DFT results

Within r²SCAN, a neutral vacancy on the silicon sublattice in tetragonal ordered Si0.5Ge0.25Sn0.25 (P-4m2) (32-atom cell, from the pure elements) is found to have a formation enthalpy of 2.1 eV.
A two-dimensional structure of Sn3H (tin hydride) was studied in r²SCAN, where its ionization energy equals 4.6 eV.
InGa5As2P4 (P1) was studied in r²SCAN, where its effective mass of electrons equals 0.15 mₑ.
In substituting for Sn in SrSnS3 (Pnma) (25% In) was studied in GGA-PBE (remark: doubtful), where its total spin magnetic moment of the cell equals 0.467 Bohr magnetons and its max. atomic spin moment m_s equals 0.103 Bohr magnetons.
monoclinic TiWAl2Sn2 intermetallic (Cc) was studied in PBEsol+SOC, where its density of states within about 0.4 eV of the Fermi energy equals 0.544 states/eV per atom.
Within GGA-PBEsol, a tetragonal Ti4CN(100) slab (I-4m2) (4.2 Å film) is found to have a density of states within about 0.2 eV of the Fermi energy of 0.802 states/eV per atom.
In2AlPAs2 (Cm) was studied in SevenNet-l3i5 (machine-learned potential), where its cell volume per atom equals 27 Å³ per atom.
trigonal TiTa2AlC2 (titanium tantalum aluminum carbide) (P3m1) was studied in PET-MAD-S 1.6 (machine-learned potential), where its ΔH_f equals -0.8 eV atom⁻¹.
Within MACE-MPA-0 (machine-learned potential), tetragonal IrPd intermetallic (P4/mmm) (remark: without LO-TO splitting) is found to have a maximum zone-center phonon frequency (no LO-TO splitting) of 185 1/cm.
A cadmium atom occupying a silver lattice site (13-fold site) in tetragonal Ag2NiSn intermetallic (P4/nmm) (12.5% Cd) was studied in GGA-PBEsol, where its density of states within about 0.4 eV of the Fermi energy equals 0.439 states/eV per atom.
A titanium atom occupying an aluminum lattice site (site 3 of 3) in monoclinic Tl3Al3Se5Te (Cm) (1 in 9) was studied in LDA, where its total spin magnetic moment of the cell equals 1 Bohr magnetons and its max. atomic spin moment m_s equals 1.022 Bohr magnetons.
Within GGA-PBE, a neutral vacancy on the nitrogen sublattice (next to 3 In and 3 Sc) in trigonal AlScInN3 (aluminum scandium indium nitride) (P3m1) (24-atom cell, from the pure elements) is found to have a formation enthalpy of 2.5 eV.
Within r²SCAN, an α-LiAlO2(11-20) slab (R-3m) (5.6 Å film) is found to have an electron affinity (EA) of 2.0 eV.
A fluorine atom occupying an oxygen lattice site (5-fold site) in tetragonal BaTiO3 (barium titanium oxide) (P4mm) (under -2.4% of biaxial strain in the (001) plane, 1 in 18) was studied in GGA-PBE, where its substitutional energy equals -0.2 eV.
A two-dimensional structure of 1T-PtSSe (2 layers) was studied in PBE+D3(BJ) (remark: doubtful), where its electron affinity (EA) equals 5.3 eV.
trigonal ordered Zn0.75Hg0.25S0.5Te0.5 (P3m1) was studied in SevenNet-0 (machine-learned potential), where its elastic modulus C11 equals 51.09 GPa, its elastic modulus C12 equals 44.28 GPa, its elastic modulus C13 equals 31.75 GPa, its elastic modulus C33 equals 79.68 GPa, its elastic modulus C44 equals -4.47 GPa and its max. Γ phonon freq. (computed cell) equals 260.6 1/cm.